First-principles data

We ran HSE06 hybrid DFT on TaSiGe2 (No. 115) (remark: doubtful: it includes the strain energy of another functional's geometry) and found that its energy relative to the composition-weighted average of SiGe and TaGe in their F-43m forms is 188.3 meV atom⁻¹.
We ran DFT-LDA on Ta3SiGe4 (No. 215) (remark: doubtful: it includes the strain energy of another functional's geometry) and found that its energy relative to the composition-weighted average of SiGe and TaGe in their F-43m forms is 98.32 meV atom⁻¹.
When TaSi3Ge4 (P-43m) is calculated with HSE06 hybrid DFT (remark: doubtful: it includes the strain energy of another functional's geometry), the energy relative to the composition-weighted average of SiGe and TaGe in their F-43m forms is 168.3 meV atom⁻¹.